Calculations on Ba3Sr3As2PBr3 in Cm (+3.6% biaxial strain in the (010) plane) with DFT (PBEsol) (remark: without LO-TO splitting) yield a highest zone-center phonon of 212 cm⁻¹.
With MS-B86bl, we obtain for rhombohedral VInO₃ in R-3, No. 148 a magnetic moment of 0.40 μB per atom.